First-principles data

| formula | functional | formation energy relative to the atom in crystalline Si [eV] |
|---|---|---|
| Si diffusion step along Si⁰–Si³⁺–O in SiO2/Si(001) interface model A (entry 1, d(Si–Si) = 2.39 Å, ∠Si–O–Si = 118°) | r2SCAN (VASP, relaxed, arrangements: 3, repeats: 1x2x1) | 3.57 |